Calculated properties

low-density non-crystalline InGaZnO4 (mass density 4.75 g/cm³), O atom (bonded to 3 In; 3.19 Å from the defect) at interstitial H (charge -1; as H on metal; nearest metals Zn at 1.7 Å, In at 2.2 Å, In at 2.2 Å, Ga at 2.9 Å and In at 3.3 Å) by HSE06 on r2SCAN geometries (remark: such values missed their lab check; a learned potential made the glass; usually not the lowest form at this charge; includes a lasting rearrangement of the glass) → nuclear quadrupole coupling constant C_Q of ¹⁷O 4.47 MHz
amorphous-phase Ga2O3, O atom (bonded to 3 Ga at 1.83 to 2.05 Å), defect-free, melt-quenched sample 1 by LAK on r2SCAN geometries (remark: such values missed their lab check; a learned potential made the glass) → nuclear quadrupole coupling constant C_Q of ¹⁷O -4.87 MHz